DFT results

Compound, Case, Theory, Remark, Mean ICOHP for Br-Zr pairs where the added Br binds to 1 Zr [eV], "Mean ICOBI per Br–Zr bond, added Br with 1 Zr neighbours"
initially adsorbate-free monoclinic ZrO2(-111) after uptake of 0.8 HBr per nm², 1.33 nm² cell, r2SCAN+rVV10, from a provisional projection, -2.94, 0.53